Ca₂FeSbO₆ (P2₁/m, #11), +3% biaxial strain in the (100) plane by PBE (remark: not the ground state) -> lattice parameter along the a axis 5.374 Å, b 8.001 Å, cell length c 5.837 Å, density 4.681 g/cc, average nearest-neighbor distance 2.094 Å, smallest first-neighbour distance of antimony 1.997 Å
YSc₂InN₄ (P4mm, #99) by PET-MAD-S 1.6 (machine-learned potential) -> single-crystal elastic constant C44 128.5 GPa, polycrystalline Poisson's ratio ν (Hill average) 0.213, longitudinal sound velocity v_l (polycrystalline) 7.546 km/s, aggregate shear-wave velocity V_S 4.555 km/s, θ_D from elastic constants 644.6 K
CrMnTe2 (Imm2) by LDA -> magnetic moment 1.9 μB/atom
ZrMoSe4, sheet, +1% uniaxial strain in its plane, at right angles to a shortest lattice vector by PBEsol (remark: doubtful: the cell may not be fully relaxed) -> work function Φ 5.7 eV